Simulation summary

Q: What does PET-OMat-S+D3(BJ) (machine-learned potential) give for wurtzite ZnS (ε_biax = -3% in the (11-20) plane)?
A: The ΔE vs. the undeformed cell is 14.50 meV/atom and the mean biaxial stress (tension positive) is -3.821 GPa.

Task: estimate the MACE-MPA-0 (machine-learned potential) result for GaBAsSb in R3m (ε_biax = +0.8% in the (0001) plane).
Answer: ΔE vs. the undeformed cell 1.237 meV/atom and mean biaxial stress (tension positive) 1.161 GPa

Q: What does MS2 give for GaBAs2 in P-4m2 (ε_biax = +2.4% in the (001) plane)?
A: The ΔE vs. the undeformed cell is 11.46 meV/atom and the mean biaxial stress (tension positive) is 4.165 GPa.

Q: What does PBE+D4 give for zinc-blende CdTe in F-43m (uniaxial strain ∥ [110]: +2.4%, transverse dimensions constant)?
A: The ΔE vs. the undeformed cell is 3.189 meV/atom and the uniaxial stress (tension positive) is 1.402 GPa.

Q: What does GFN1-xTB (tight binding) give for ordered Ga0.5Al0.5P in P3m1 (-1% uniaxial deformation along [0001])?
A: The ΔE vs. the undeformed cell is 0.925 meV/atom and the uniaxial stress (tension positive) is -1.345 GPa.

Task: estimate the r²SCAN result for ordered Ge0.25Si0.75 in P-4m2 (ε_biax = -1.6% in the (001) plane).
Answer: ΔE vs. the undeformed cell 5.976 meV/atom and mean biaxial stress (tension positive) -2.935 GPa

Q: What does MACE-MPA-0 (machine-learned potential) give for ZrSiC2 in P3m1 (ε_biax = -1.5% in the (0001) plane)?
A: The ΔE vs. the undeformed cell is 3.805 meV/atom and the mean biaxial stress (tension positive) is -2.983 GPa.

Q: What does PET-OMat-S (machine-learned potential) give for fluorite-type Ga2Au (ε_biax = +3% in the (001) plane)?
A: The ΔE vs. the undeformed cell is 4.793 meV/atom and the mean biaxial stress (tension positive) is 1.346 GPa.

Task: estimate the PBEsol result for hexagonal Na3P in P6_3/mmc (ε_biax = +2% in the (0001) plane, all other strains zero).
Answer: ΔE vs. the undeformed cell 2.580 meV/atom and mean biaxial stress (tension positive) 1.345 GPa

Task: estimate the PBE+D3 result for K2Te in Fm-3m (+1% biaxial strain in the (001) plane).
Answer: ΔE vs. the undeformed cell 0.495 meV/atom and mean biaxial stress (tension positive) 0.224 GPa

Q: What does r²SCAN give for potassium tantalum oxide (KTaO3) in Pm-3m (ε_biax = -3.6% in the (001) plane)?
A: The ΔE vs. the undeformed cell is 61.52 meV/atom and the mean biaxial stress (tension positive) is -23.00 GPa.

Q: What does GFN1-xTB (tight binding) give for ordered Sn0.25Si0.75 in P-4m2 (ε_biax = +1.5% in the (001) plane)?
A: The ΔE vs. the undeformed cell is 3.239 meV/atom and the mean biaxial stress (tension positive) is 1.463 GPa.

Q: What does PET-OMat-S (machine-learned potential) give for NaNCO in R3m (ε_biax = +2% in the (11-20) plane)?
A: The ΔE vs. the undeformed cell is 2.269 meV/atom and the mean biaxial stress (tension positive) is 1.199 GPa.

Task: estimate the MACE-MPA-0 (machine-learned potential) result for zinc-blende CdSe (ε_biax = -0.8% in the (001) plane).
Answer: ΔE vs. the undeformed cell 0.401 meV/atom and mean biaxial stress (tension positive) -0.265 GPa

Q: What does PET-OMat-S (machine-learned potential) give for NaCl-type CaTe (ε_biax = -1% in the (001) plane)?
A: The ΔE vs. the undeformed cell is 2.001 meV/atom and the mean biaxial stress (tension positive) is -0.997 GPa.

Task: estimate the PBEsol+D3 result for gold sulfide (Au2S) in Pn-3m (ε_biax = +1% in the (001) plane).
Answer: ΔE vs. the undeformed cell 0.093 meV/atom and mean biaxial stress (tension positive) 0.060 GPa

Task: estimate the SCAN result for LiF in Fm-3m (+1% biaxial strain in the (111) plane).
Answer: ΔE vs. the undeformed cell 0.388 meV/atom and mean biaxial stress (tension positive) 1.819 GPa

Task: estimate the PET-OMAD-S (machine-learned potential) result for rock-salt NbC in Fm-3m (+2.4% uniaxial strain along [110]).
Answer: ΔE vs. the undeformed cell 5.753 meV/atom and uniaxial stress (tension positive) 7.229 GPa

Task: estimate the PBEsol result for lithium arsenide (Li3As) in P6_3/mmc (+2% uniaxial deformation along [0001]).
Answer: ΔE vs. the undeformed cell 1.752 meV/atom and uniaxial stress (tension positive) 1.716 GPa

Task: estimate the PBE+D3(BJ) result for brucite MgH2O2 (uniaxial strain ∥ [11-20]: +1%, transverse dimensions constant).
Answer: ΔE vs. the undeformed cell 0.289 meV/atom and uniaxial stress (tension positive) 1.611 GPa

Q: What does PET-OMat-S (machine-learned potential) give for ScAuGe in P63mc (-4.5% biaxial strain in the (0001) plane, other dimensions held)?
A: The ΔE vs. the undeformed cell is 78.91 meV/atom and the mean biaxial stress (tension positive) is -16.56 GPa.

Task: estimate the LDA result for C in R-3m (ε_biax = -3% in the (0001) plane).
Answer: ΔE vs. the undeformed cell 68.38 meV/atom and mean biaxial stress (tension positive) -44.21 GPa

Q: What does MACE-MPA-0 (machine-learned potential) give for TiSiC2 in P3m1 (+1% uniaxial deformation along [1-100])?
A: The ΔE vs. the undeformed cell is 0.539 meV/atom and the uniaxial stress (tension positive) is 1.441 GPa.

Task: estimate the GFN1-xTB (tight binding) result for hexagonal diamond Si in P63/mmc (+3% biaxial strain in the (10-10) plane).
Answer: ΔE vs. the undeformed cell 19.68 meV/atom and mean biaxial stress (tension positive) 4.455 GPa